Computed values

clean Pt(111) compared with amorphous SiO₂ with an OH density of 4.1 nm⁻², initial uptake of HfCl4 after the inhibitor bis(dimethylamino)dimethylsilane (100 Pa; a layer with a one-molecule gap in each cell wherever it stays), precursor supplied at 10 Pa
functional: transition-state theory on optB88-vdW//r²SCAN+rVV10 (no better than guessing on published processes)
remark: r2SCAN+rVV10 missed its lab check on sticking probabilities; first steps on ideal surfaces, not a film's selectivity; one patch of a glass that a learned potential made; the limits are for a further step that takes 1 s or no time; the slab has a lower form; this approach missed its lab check on selectivity; uptake on Pt(111) may be too high; uptake on SiO2 may be too high
lower estimate of log10 of the relative uptake rate, Pt(111) vs. SiO₂, at T = 350 °C: -1.1
upper bound of log_10(r_Pt(111)/r_SiO₂), r = uptake rate, at 350 °C: 1.0